First-principles data

Y2SbSe [Pmmn] by DFT (r2SCAN) -> elongation of the equilibrium shape 1, flatness of the equilibrium shape 1.03, mean surface energy of the equilibrium shape 0.533 J/m², formation energy of a 5 nm particle -1.575 eV per atom, sphericity of the equilibrium shape 0.81
La2YO3 (lanthanum yttrium oxide) [P-3m1], (10-12)-oriented surface by DFT (r2SCAN) (remark: on (10−12), with the saddle 0.10 eV below the gas) -> barrier to splitting gaseous NH3 in r2SCAN 0.00 eV
K-Pd-Pb compound K6PdPb2 [R-3m] by DFT (r2SCAN) -> volume 40.6 Å³ per atom
GaCdAsS [R3m], (11-20)-oriented surface by r2SCAN+rVV10 -> semilocal electron affinity 4.42 eV, semilocal ionisation energy 5.46 eV
Cr-Ga compound Cr5Ga [Cmmm], (010)-oriented surface by DFT (r2SCAN) -> adsorption energy of H by r2SCAN -0.90 eV, adsorption energy of OH by r2SCAN -1.859 eV, adsorption energy of H less that of OH by r2SCAN 0.96 eV
YZr4N4 [Cm] by r2SCAN+rVV10 -> formation energy -1.79 eV per atom
ScInS3 (scandium indium sulfide) [I41/amd] by r2SCAN+rVV10 -> density 3.68 g/cm³, energy above competing phases 34 meV/atom, cohesive energy 4.68 eV/atom
Ca2Pd2Ge (calcium palladium germanide) [Fdd2], (010)-oriented surface, slab: large by DFT (r2SCAN) -> adsorption energy of O by r2SCAN -1.30 eV, adsorption energy of CO by r2SCAN -1.63 eV, adsorption energy of O less that of CO by r2SCAN 0.33 eV